| Crystal | System | Method | Remark | Gibbs energy of the reactant complex relative to the separated reactants (25 °C) [kJ/mol] | Gibbs energy of the transition state relative to the separated reactants (Si-O forms, Si-Si breaks and H transfer, 25 °C) [kJ/mol] | Gibbs energy of the product complex relative to the separated reactants (25 °C) [kJ/mol] |
|---|---|---|---|---|---|---|
| aqueous hydrolysis of the silicon model compound Si(SiH<sub>3</sub>)(OH)<sub>2</sub>-SiH<sub>3</sub> at the Si-Si bond | no further explicit waters, etchant at 1 mol/L, direct path with no adduct | ωB97M-V/SMD//B3LYP-D4 | this method missed its lab check | 5.9 | 134.9 | -101.2 |